Relaxed structures from a DFT study of Si on Sb's site at the Ga core of the 30° Shockley partial in GaSb (F-43m)

They can include metastable forms and reference structures, such as a clean host or a free molecule. Learned potentials proposed many of the starting structures, and made any amorphous part.

The defect in the dipole's cell (Ga288Sb287Si), relaxed in r2SCAN:
576
Lattice="23.1983 -21.2788 1.0439 21.9976 21.2788 -0.9209 0 0 17.3492" pbc="T T T"
Sb 13.513 10.188 -0.387
Ga 31.075 11.062 -0.311
Sb 18.605 6.639 -0.196
Sb 26.133 6.617 -0.162
Ga 21.117 7.51 -0.162
Ga 28.63 7.496 -0.219
Sb 28.593 10.15 -0.227
Sb 21.086 10.167 -0.177
Ga 23.593 11.044 -0.172
Ga 16.04 11.057 -0.249
Sb 16.066 13.722 -0.219
Ga 26.092 14.586 -0.166
Sb 23.715 3.082 -0.074
Ga 18.674 3.984 -0.123
Ga 26.213 3.962 -0.096
Sb 23.592 13.703 -0.135
Ga 18.589 14.597 -0.146
Sb 26.119 17.243 -0.086
Sb 18.654 17.256 -0.055
Ga 21.175 18.153 -0.029
Ga 23.836 0.427 0.058
Ga 31.532 0.388 0.107
Ga 16.463 0.452 0.062
Sb 14.019 -0.48 0.153
Ga 14.037 -3.144 0.307
Ga 29.068 -3.082 0.28
Sb 31.691 -7.491 0.436
Ga 11.609 -6.829 0.503
Ga 34.2 -6.529 0.544
Sb 11.627 -4.214 0.51
Sb 34.204 -3.843 0.46
Sb 9.078 -7.584 0.641
Ga 6.607 -3.13 0.772
Ga 36.758 -3.027 0.924
Sb 6.649 -0.451 0.935
Ga 4.212 0.483 1.048
Sb 44.591 -0.458 1.184
Ga 42.112 0.443 1.253
Sb 4.565 3.124 1.306
Sb 36.886 -0.384 1.415
Ga 7.121 3.994 1.375
Sb 7.179 6.656 1.48
Ga 37.3 4.034 1.626
Sb 37.348 6.677 1.663
Ga 9.716 7.509 1.693
Sb 12.36 3.048 1.833
Sb 34.824 3.172 1.836
Ga 32.361 7.558 1.801
Sb 32.341 10.199 1.829
Ga 12.254 11.111 1.753
Sb 14.81 6.64 1.864
Sb 29.889 6.623 1.938
Sb 17.31 10.179 1.934
Sb 10.366 -0.673 2.006
Ga 14.867 3.98 1.951
Ga 29.972 3.965 2.003
Sb 22.376 6.623 2.016
Ga 17.329 7.519 1.957
Ga 24.88 7.5 2.007
Sb 24.843 10.155 1.993
Ga 27.343 11.032 1.951
Ga 19.826 11.053 1.988
Sb 19.838 13.713 2.027
Sb 27.331 13.685 1.984
Ga 22.348 14.595 2.044
Sb 19.945 3.092 2.07
Sb 27.478 3.077 2.07
Ga 22.449 3.968 2.081
Sb 22.4 17.254 2.134
Ga 24.906 18.151 2.111
Sb 25.137 -0.454 2.216
Si 32.547 -0.415 2.17
Ga 20.1 0.442 2.246
Ga 27.637 0.416 2.172
Ga 22.761 -17.264 2.35
Sb 17.611 -0.448 2.292
Ga 12.735 0.44 2.265
Sb 20.26 -18.169 2.386
Sb 22.834 -14.608 2.434
Ga 25.344 -13.718 2.443
Ga 22.831 -6.641 2.443
Sb 22.772 -3.986 2.373
Ga 17.755 -3.103 2.399
Ga 25.277 -3.107 2.376
Ga 17.84 -13.716 2.498
Sb 17.851 -11.064 2.525
Sb 25.373 -11.059 2.475
Ga 20.349 -10.179 2.477
Ga 27.888 -10.171 2.521
Sb 20.329 -7.524 2.459
Sb 27.889 -7.511 2.495
Ga 15.314 -6.663 2.539
Sb 15.273 -4.007 2.485
Sb 30.389 -3.941 2.472
Ga 32.841 -2.811 2.489
Ga 30.404 -6.6 2.575
Ga 10.336 -3.263 2.617
Ga 34.648 0.626 2.604
Sb 32.941 -11.089 2.686
Ga 12.849 -10.225 2.664
Sb 12.834 -7.581 2.696
Sb 35.471 -7.488 2.739
Ga 7.825 -6.716 2.827
Sb 7.84 -4.072 2.887
Ga 38.003 -6.644 2.979
Ga 8.11 0.456 2.994
Sb 38.054 -3.984 3.069
Ga 40.601 -3.127 3.164
Sb 3.048 -0.458 3.22
Ga 0.573 0.456 3.288
Sb 40.867 -0.47 3.401
Ga 38.391 0.391 3.502
Sb 8.431 3.072 3.53
Sb 38.534 3.081 3.74
Ga 36.107 7.551 3.849
Ga 10.998 3.89 3.925
Sb 10.994 6.58 3.894
Sb 13.514 10.188 3.95
Ga 33.618 4.152 3.982
Sb 33.59 6.763 3.98
Ga 13.514 7.508 4.006
Ga 31.094 11.05 4.023
Ga 31.361 0.334 4.142
Sb 31.216 3.044 4.148
Sb 18.599 6.631 4.143
Ga 28.641 7.507 4.112
Sb 28.599 10.161 4.109
Ga 16.037 11.067 4.09
Sb 16.054 13.734 4.121
Sb 16.151 3.093 4.164
Ga 18.668 3.974 4.219
Ga 26.216 3.962 4.228
Sb 26.145 6.619 4.171
Ga 21.112 7.507 4.177
Sb 21.086 10.166 4.159
Ga 23.594 11.047 4.165
Sb 23.603 13.706 4.2
Ga 18.579 14.599 4.198
Ga 26.107 14.592 4.17
Sb 26.156 17.253 4.248
Sb 23.72 3.085 4.26
Sb 18.634 17.258 4.294
Ga 21.153 18.152 4.315
Sb 21.397 -0.449 4.401
Sb 28.851 -0.445 4.384
Ga 16.294 0.447 4.431
Ga 23.887 0.433 4.377
Sb 23.996 -18.159 4.513
Ga 26.518 -17.257 4.526
Ga 21.512 -3.103 4.532
Sb 13.792 -0.475 4.547
Ga 19.014 -17.275 4.572
Sb 19.081 -14.616 4.648
Sb 26.595 -14.6 4.616
Ga 21.58 -13.723 4.61
Sb 21.6 -11.065 4.642
Ga 24.106 -10.18 4.639
Sb 24.092 -7.524 4.621
Ga 19.076 -6.645 4.63
Ga 26.603 -6.643 4.646
Sb 19.019 -3.991 4.565
Sb 26.551 -3.989 4.567
Ga 14.01 -3.125 4.648
Ga 29.059 -3.089 4.594
Ga 29.119 -13.716 4.681
Sb 29.159 -11.052 4.703
Ga 16.603 -10.185 4.704
Sb 16.583 -7.534 4.693
Sb 34.224 -3.836 4.715
Sb 14.118 -11.092 4.798
Ga 31.684 -10.161 4.825
Sb 31.701 -7.485 4.765
Ga 11.547 -6.654 4.85
Ga 34.215 -6.521 4.858
Sb 11.523 -3.982 4.863
Sb 9.072 -7.579 4.979
Ga 6.667 -3.143 5.103
Ga 34.866 0.685 5.119
Ga 36.789 -3.079 5.241
Sb 6.915 -0.476 5.212
Ga 4.415 0.455 5.338
Sb 44.501 -0.457 5.552
Ga 42.018 0.447 5.635
Sb 4.593 3.114 5.632
Sb 37.156 -0.46 5.686
Ga 7.136 3.986 5.693
Sb 7.191 6.651 5.804
Ga 37.33 4.052 5.919
Sb 37.36 6.691 5.996
Ga 9.723 7.509 6.023
Sb 34.867 3.176 6.071
Ga 12.253 11.116 6.087
Sb 12.321 3.029 6.19
Sb 14.797 6.623 6.206
Ga 32.357 7.563 6.182
Sb 32.34 10.202 6.187
Ga 14.847 3.956 6.297
Ga 29.957 3.959 6.291
Sb 29.886 6.62 6.273
Ga 17.32 7.509 6.295
Ga 24.882 7.498 6.338
Sb 17.306 10.171 6.267
Sb 24.842 10.153 6.329
Ga 19.825 11.047 6.324
Ga 27.342 11.027 6.29
Sb 27.326 13.679 6.328
Sb 32.718 -0.382 6.377
Sb 19.951 3.093 6.405
Sb 27.465 3.083 6.407
Ga 22.454 3.969 6.417
Sb 22.379 6.624 6.351
Sb 19.842 13.707 6.358
Ga 22.353 14.594 6.376
Ga 24.916 18.156 6.434
Ga 20.128 0.442 6.543
Ga 27.601 0.428 6.539
Sb 22.409 17.253 6.459
Sb 17.645 -0.453 6.563
Sb 25.114 -0.456 6.577
Sb 20.243 -18.167 6.728
Ga 22.75 -17.264 6.692
Sb 22.771 -3.986 6.716
Ga 17.757 -3.107 6.723
Ga 25.275 -3.107 6.715
Sb 22.826 -14.607 6.773
Ga 17.85 -13.709 6.83
Ga 25.336 -13.713 6.783
Sb 25.37 -11.056 6.812
Ga 20.352 -10.175 6.817
Sb 20.328 -7.521 6.803
Sb 27.89 -7.512 6.829
Ga 22.83 -6.641 6.784
Sb 15.276 -4.012 6.804
Sb 30.384 -3.949 6.799
Ga 32.904 -3.003 6.833
Ga 12.569 0.424 6.766
Sb 17.854 -11.058 6.865
Ga 27.888 -10.172 6.86
Ga 15.32 -6.667 6.864
Ga 30.409 -6.611 6.906
Sb 32.942 -11.09 7.019
Ga 12.849 -10.229 6.965
Sb 12.838 -7.587 6.96
Sb 35.465 -7.482 7.071
Ga 10.306 -3.259 7.141
Ga 7.819 -6.727 7.172
Ga 37.996 -6.641 7.331
Sb 7.816 -4.086 7.261
Sb 38.037 -3.978 7.432
Ga 40.579 -3.113 7.514
Sb 3.103 -0.451 7.48
Ga 7.938 0.482 7.5
Ga 0.625 0.457 7.563
Sb 10.29 -0.666 7.754
Sb 40.757 -0.45 7.8
Ga 38.261 0.477 7.935
Sb 8.392 3.094 7.886
Sb 38.504 3.137 8.088
Sb 10.983 6.588 8.236
Ga 36.107 7.559 8.184
Ga 10.976 3.902 8.274
Ga 33.648 3.993 8.294
Sb 33.625 6.654 8.307
Ga 13.507 7.51 8.343
Sb 13.513 10.189 8.284
Sb 28.594 10.146 8.447
Ga 16.04 11.058 8.425
Ga 31.077 11.059 8.363
Ga 31.417 0.459 8.543
Sb 16.171 3.091 8.5
Sb 31.18 3.105 8.484
Sb 18.606 6.639 8.479
Sb 26.134 6.618 8.511
Ga 21.118 7.51 8.513
Ga 28.632 7.491 8.45
Sb 21.086 10.167 8.498
Ga 23.594 11.044 8.503
Sb 16.066 13.722 8.452
Sb 23.591 13.702 8.54
Ga 18.589 14.597 8.528
Ga 26.092 14.584 8.51
Sb 23.715 3.082 8.6
Ga 18.675 3.984 8.552
Ga 26.212 3.963 8.57
Sb 26.119 17.243 8.589
Sb 18.654 17.256 8.616
Ga 21.175 18.153 8.645
Sb 28.918 -0.448 8.693
Ga 23.843 0.428 8.728
Ga 16.463 0.452 8.738
Sb 24.007 -18.16 8.84
Sb 14.019 -0.48 8.828
Sb 21.348 -0.449 8.75
Ga 19.009 -17.27 8.917
Ga 26.528 -17.26 8.851
Sb 26.6 -14.604 8.943
Sb 19.005 -3.986 8.904
Sb 26.56 -3.983 8.902
Ga 21.501 -3.102 8.871
Ga 29.076 -3.097 8.934
Sb 19.077 -14.612 8.989
Ga 21.578 -13.723 8.951
Ga 29.126 -13.729 9.011
Sb 21.603 -11.065 8.98
Sb 29.158 -11.063 9.038
Ga 16.592 -10.187 9.042
Ga 24.109 -10.178 8.979
Sb 16.567 -7.534 9.034
Sb 24.099 -7.521 8.958
Ga 19.062 -6.642 8.969
Ga 26.611 -6.64 8.982
Ga 14.037 -3.144 8.982
Sb 14.095 -11.069 9.136
Sb 31.692 -7.497 9.106
Sb 34.224 -3.872 9.101
Ga 31.682 -10.173 9.161
Ga 11.609 -6.83 9.178
Ga 34.211 -6.555 9.208
Sb 11.627 -4.215 9.185
Sb 9.078 -7.586 9.316
Ga 6.607 -3.13 9.447
Ga 36.768 -3.037 9.601
Sb 6.648 -0.451 9.609
Ga 4.21 0.483 9.722
Sb 44.594 -0.458 9.857
Ga 42.116 0.445 9.923
Sb 4.564 3.124 9.98
Ga 7.12 3.994 10.05
Sb 36.928 -0.392 10.086
Sb 7.178 6.655 10.154
Ga 37.313 4.049 10.299
Sb 37.353 6.689 10.337
Ga 9.715 7.507 10.368
Ga 12.255 11.104 10.428
Sb 12.359 3.048 10.508
Sb 34.83 3.21 10.507
Sb 14.809 6.642 10.539
Ga 32.365 7.555 10.476
Sb 32.342 10.197 10.503
Ga 14.866 3.981 10.626
Sb 29.891 6.624 10.614
Ga 17.329 7.519 10.632
Sb 17.309 10.179 10.608
Ga 27.345 11.027 10.626
Sb 10.366 -0.674 10.681
Sb 19.946 3.092 10.745
Sb 27.47 3.082 10.745
Ga 29.96 3.966 10.682
Sb 22.377 6.623 10.691
Ga 24.881 7.499 10.682
Sb 24.844 10.154 10.668
Ga 19.825 11.053 10.663
Sb 19.838 13.713 10.701
Sb 27.332 13.682 10.659
Ga 22.348 14.595 10.719
Sb 32.514 -0.436 10.819
Ga 22.451 3.967 10.757
Sb 22.399 17.254 10.808
Ga 24.906 18.151 10.785
Sb 25.14 -0.454 10.893
Ga 12.734 0.44 10.94
Ga 20.105 0.442 10.921
Ga 27.636 0.427 10.851
Ga 22.761 -17.265 11.024
Sb 22.775 -3.985 11.048
Sb 17.614 -0.447 10.967
Sb 20.259 -18.167 11.059
Sb 22.832 -14.609 11.108
Ga 25.343 -13.722 11.118
Sb 25.369 -11.064 11.15
Sb 20.33 -7.522 11.134
Ga 22.833 -6.639 11.117
Ga 17.755 -3.102 11.073
Ga 25.281 -3.107 11.052
Ga 17.846 -13.711 11.173
Sb 17.853 -11.06 11.199
Ga 20.351 -10.176 11.151
Ga 27.885 -10.182 11.196
Sb 27.879 -7.524 11.169
Ga 15.314 -6.663 11.214
Sb 15.273 -4.007 11.159
Sb 30.355 -3.977 11.153
Ga 32.867 -3.051 11.203
Ga 12.849 -10.225 11.339
Ga 30.396 -6.635 11.251
Ga 10.336 -3.264 11.291
Sb 32.94 -11.092 11.361
Sb 12.835 -7.582 11.37
Sb 35.474 -7.497 11.414
Ga 34.805 0.699 11.358
Ga 7.825 -6.717 11.501
Sb 7.84 -4.072 11.561
Ga 38.007 -6.652 11.655
Sb 38.062 -3.991 11.744
Ga 8.109 0.456 11.669
Ga 40.608 -3.128 11.839
Sb 3.047 -0.458 11.895
Ga 0.572 0.456 11.963
Sb 40.886 -0.473 12.077
Ga 38.415 0.391 12.184
Sb 8.431 3.072 12.204
Sb 38.536 3.083 12.414
Ga 36.111 7.553 12.527
Ga 10.998 3.889 12.599
Sb 10.993 6.58 12.57
Sb 13.513 10.189 12.629
Ga 33.631 4.16 12.672
Sb 33.59 6.77 12.66
Ga 13.513 7.509 12.682
Ga 31.094 11.049 12.698
Sb 16.152 3.093 12.838
Sb 31.213 3.082 12.842
Sb 18.598 6.631 12.817
Sb 26.145 6.619 12.848
Ga 28.644 7.499 12.795
Sb 21.086 10.166 12.833
Sb 28.601 10.155 12.786
Ga 23.594 11.046 12.84
Ga 16.037 11.064 12.765
Sb 16.055 13.73 12.798
Ga 26.107 14.592 12.844
Sb 23.721 3.084 12.937
Ga 18.668 3.974 12.893
Ga 26.217 3.962 12.913
Ga 21.112 7.507 12.851
Sb 23.603 13.706 12.875
Ga 18.579 14.597 12.873
Sb 26.156 17.253 12.922
Ga 31.294 0.401 13.024
Sb 18.636 17.256 12.971
Ga 21.154 18.151 12.99
Sb 28.817 -0.455 13.079
Sb 21.403 -0.449 13.078
Ga 16.295 0.447 13.105
Ga 23.894 0.432 13.06
Sb 23.996 -18.159 13.187
Ga 19.017 -17.274 13.247
Ga 26.517 -17.258 13.201
Sb 19.02 -3.99 13.239
Sb 26.55 -3.992 13.246
Ga 21.513 -3.102 13.207
Sb 13.792 -0.475 13.221
Sb 19.083 -14.615 13.324
Sb 26.594 -14.602 13.291
Ga 21.581 -13.724 13.285
Sb 21.6 -11.065 13.317
Ga 24.106 -10.18 13.315
Sb 24.091 -7.524 13.296
Ga 19.077 -6.644 13.304
Ga 26.602 -6.646 13.324
Ga 14.009 -3.125 13.323
Ga 29.062 -3.1 13.292
Ga 29.118 -13.719 13.356
Sb 29.156 -11.056 13.379
Ga 16.604 -10.184 13.379
Sb 16.583 -7.533 13.368
Sb 31.697 -7.495 13.446
Sb 34.242 -3.876 13.442
Sb 14.119 -11.091 13.474
Ga 31.682 -10.171 13.502
Ga 11.547 -6.654 13.524
Ga 34.219 -6.558 13.545
Sb 11.522 -3.983 13.537
Sb 9.072 -7.579 13.653
Ga 6.667 -3.143 13.777
Ga 36.811 -3.082 13.919
Sb 6.915 -0.476 13.886
Ga 34.883 0.684 13.875
Ga 4.414 0.455 14.013
Sb 44.504 -0.458 14.23
Ga 42.023 0.447 14.316
Sb 4.593 3.113 14.307
Sb 37.182 -0.466 14.37
Ga 7.135 3.986 14.369
Sb 7.19 6.65 14.48
Ga 37.338 4.052 14.598
Sb 37.363 6.691 14.674
Ga 9.722 7.508 14.699
Sb 34.871 3.19 14.767
Ga 12.252 11.115 14.769
Sb 12.32 3.029 14.865
Sb 14.797 6.623 14.881
Ga 32.354 7.566 14.864
Sb 17.306 10.171 14.943
Sb 32.339 10.204 14.863
Ga 29.961 3.949 15.011
Ga 14.847 3.956 14.971
Sb 22.379 6.624 15.025
Sb 29.888 6.613 14.962
Ga 17.32 7.509 14.969
Ga 24.882 7.498 15.015
Sb 24.842 10.153 15.004
Ga 19.825 11.046 14.999
Ga 27.342 11.027 14.964
Sb 19.842 13.706 15.034
Sb 27.326 13.68 15.002
Sb 19.951 3.093 15.08
Sb 27.466 3.078 15.09
Ga 22.454 3.969 15.094
Ga 22.353 14.593 15.051
Sb 22.409 17.253 15.135
Ga 24.916 18.156 15.108
Sb 17.645 -0.453 15.236
Sb 32.744 -0.361 15.152
Ga 20.127 0.442 15.217
Sb 25.116 -0.456 15.265
Ga 27.607 0.424 15.257
Sb 20.244 -18.166 15.404
Ga 22.751 -17.264 15.367
Sb 22.826 -14.607 15.449
Sb 22.769 -3.987 15.39
Ga 17.757 -3.107 15.397
Ga 25.273 -3.108 15.395
Ga 12.569 0.424 15.44
Ga 17.853 -13.708 15.506
Ga 25.337 -13.713 15.458
Sb 17.855 -11.058 15.54
Sb 25.371 -11.056 15.488
Ga 20.352 -10.175 15.492
Ga 27.888 -10.171 15.536
Sb 20.328 -7.522 15.478
Sb 27.89 -7.511 15.507
Ga 15.32 -6.667 15.539
Ga 22.83 -6.641 15.46
Sb 15.276 -4.012 15.479
Sb 30.384 -3.946 15.494
Ga 32.906 -3 15.534
Ga 12.849 -10.229 15.641
Sb 12.838 -7.587 15.635
Ga 30.409 -6.609 15.586
Sb 32.942 -11.091 15.698
Sb 35.463 -7.483 15.766
Ga 7.819 -6.727 15.846
Ga 10.306 -3.259 15.816
Sb 7.816 -4.086 15.935
Ga 37.997 -6.646 16.008
Sb 38.039 -3.984 16.116
Ga 40.58 -3.116 16.191
Sb 3.104 -0.451 16.156
Ga 0.626 0.457 16.241
Ga 7.938 0.482 16.175
Sb 10.29 -0.666 16.428
Sb 40.756 -0.453 16.478
Ga 38.259 0.469 16.637
Sb 8.392 3.094 16.561
Sb 38.506 3.132 16.767
Ga 10.976 3.901 16.949
Sb 10.983 6.587 16.911
Ga 36.105 7.557 16.862
Ga 33.635 3.995 16.995
Sb 33.623 6.654 16.985
Ga 13.508 7.509 17.019
Sb 31.193 3.044 17.182
Sb 16.17 3.09 17.174
Sb 21.343 -0.45 17.425
Sb 28.968 -0.434 17.387
Sb 24.008 -18.159 17.516
Ga 26.528 -17.26 17.526
Ga 21.499 -3.103 17.545
Ga 19.01 -17.272 17.594
Sb 26.6 -14.603 17.619
Ga 21.578 -13.723 17.626
Sb 24.099 -7.521 17.633
Ga 19.061 -6.643 17.644
Sb 19.004 -3.987 17.579
Sb 26.56 -3.982 17.578
Sb 19.077 -14.613 17.665
Ga 29.126 -13.727 17.687
Sb 21.603 -11.065 17.656
Sb 29.159 -11.06 17.714
Ga 16.592 -10.188 17.718
Ga 24.109 -10.178 17.654
Sb 16.566 -7.535 17.709
Ga 26.61 -6.637 17.66
Sb 14.095 -11.071 17.812
Ga 31.681 -10.168 17.838
